Computed values

Q: What does r2SCAN+rVV10 give for Tl2IF5 [P-1]?
A: The monolayer electron affinity is 2.99 eV, the layer thickness d (between outermost atomic centres) is 3.65 angstrom, the center-to-center distance between adjacent layers in the bulk is 5.80 angstrom and the d_min (interlayer, atom to atom) is 2.99 angstrom.

Task: estimate the HSE06 result for phosphorus interstitial migration in polar orthorhombic HfO2 (q=-1) (remark: this method missed its lab check).
Answer: barrier height for migration in the [1 0 0] direction 0.67 eV

Task: estimate the HSE06 result for an interstitial titanium atom in B-Ta2O5 [C2/c] (remark: further charges may be stable).
Answer: emission FWHM at 300 K for hole capture in charge state +3 0.75 eV

Q: What does HSE06 give for oxygen-site fluorine in WLu2O6 [P2/c] (4g site at (0.01, 0.14, 0.89)) (remark: further charges may be stable)?
A: The (0/+) thermodynamic transition level above the valence band edge is 3.79 eV and the (0/+) thermodynamic transition level below the conduction band edge is 0.92 eV.

Task: estimate the r2SCAN with HSE06 band edges result for magnesium-site dysprosium in Nb2Mg4O9 [P-3c1] (4d (1/3, 2/3, z) with z = 0.31, growth limit where the defect's ΔH_f is lowest) (remark: further charges may be stable).
Answer: ΔE_f(q = +1) with the Fermi energy at the VBM -2.57 eV and ΔE_f(q = 0) with the Fermi energy at the VBM 1.75 eV

Task: estimate the HSE06 result for a (100) slab of pyrochlore Pt2Nd2O7 (top layer half a layer of Nd2Pt2, then O, from the bulk band edges) (remark: 4f levels left out).
Answer: CBM depth below vacuum 1.35 eV

Q: What does r2SCAN with HSE06 band edges give for B on Si's site in BaSiF6 [R-3m]?
A: The FWHM at 300 K of the luminescence from electron capture by a centre of charge 0 is 0.82 eV.

Q: What does HSE06 give for an interstitial hydrogen atom complexed with oxygen-site nitrogen in cubic Y2O3 (remark: the host may rearrange around N_O–H_i(+5); N_O–H_i(+5) may not be converged)?
A: The binding energy E_b (Fermi level at the host's own trapped hole's level, positive if bound) is -1.09 eV.

Task: estimate the r2SCAN with HSE06 band edges result for magnesium-site lithium in L-Mg2NF (remark: further charges may be stable).
Answer: zero-phonon line (ZPL) for electron capture at q = 0 2.44 eV, relaxation energy for electron capture in charge state 0 0.92 eV, avg. phonon energy (e⁻ capture at q = 0) 62 meV, HR factor S, lower limit (e⁻ capture, charge state 0) 14.9, classical CC-diagram barrier to nonradiative electron trapping by a defect of charge 0 0.63 eV and PL peak position for radiative electron capture by the 0 charge state 1.52 eV

Task: estimate the r2SCAN with HSE06 band edges result for carbon-site boron in Al4CO4 [Cmc2_1] (remark: further charges may be stable).
Answer: unpaired electron number in the q = +1 state 2, unpaired electron number in the q = 0 state 1 and unpaired electron number in the q = -1 state 0.00

Task: estimate the r2SCAN with HSE06 band edges result for aluminum-site titanium in AlN [P4_2/mnm].
Answer: zero-phonon line (ZPL) for hole capture at q = 0 3.69 eV, Franck-Condon shift d_FC for capture of a hole by a center of charge 0 0.86 eV, mean phonon energy ħω for hole capture at q = 0 80 meV, lower bound to the Huang-Rhys S factor for hole capture at a centre in charge state 0 10.7, classical barrier ΔE_b for non-radiative hole capture in the 0 charge state 2.33 eV and emission maximum assuming radiative hole capture by a center of charge 0 2.83 eV

Task: estimate the r2SCAN+rVV10 with HSE06 band edges result for oxygen-site fluorine in Bi2BaO4 [C2/m] (Wyckoff position 4i (0.34, 0, 0.58), at the chemical potential limit that most favours the defect).
Answer: defect formation energy E^f for a mid-gap Fermi level -0.04 eV